Formula, Symmetry, Functional, Modulus of rigidity (G) [GPa], Young's modulus of elasticity [GPa]
Zr5Y, #189, DFT (r2SCAN), 42, 108
In2CaF8, #12, r2SCAN+rVV10, 26, 69
Zn2BaAs2, #164, DFT (r2SCAN), 35, 87
Fe2Ba3O6, #167, r2SCAN+U, 31, 81